adsorbate-free W(110), surface W atom (bonded to 10 W, and to Si of the adsorbate; level with the adsorbate-free surface's top heavy atom) beside reacted SiMe3Cl (split into C3H9Si (on W) and Cl (on W)), coverage 0.88 × 10¹⁴ cm⁻²; r²SCAN ΔSCF on r²SCAN+rVV10 geometries (remark: its lab check passed, but had no case like this; other products may be lower); W 4f7/2 core-level binding energy (CLBE, Fermi-level reference, aligned to one measured peak): 31.05 eV; W 4f7/2 chemical shift referenced to the substrate's own W 4f7/2 line: -0.34 eV; initial-state contribution to the W 4f7/2 core-level shift relative to the substrate peak: -0.23 eV; final-state contribution to the W 4f7/2 core-level shift relative to the substrate peak: -0.11 eV